Calculated properties

According to r2SCAN, an O atom (bonded to 1 Ga and 3 Zn; 3.16 Å from the defect) at interstitial H (charge -1; as a hydroxyl; nearest metals Zn at 2.5 Å, Ga at 2.7 Å, Ga at 2.8 Å, Zn at 2.8 Å and In at 2.9 Å) in amorphous InGaZnO4 cooled from the melt at 3 K/ps (remark: such values missed their lab check; a learned potential made the glass; metals trap two of the electrons, and in HSE06 such forms are almost never as stable as charge +1) has a ¹⁷O quadrupolar coupling constant C_Q of 2.54 MHz and a quadrupolar asymmetry of 0.53.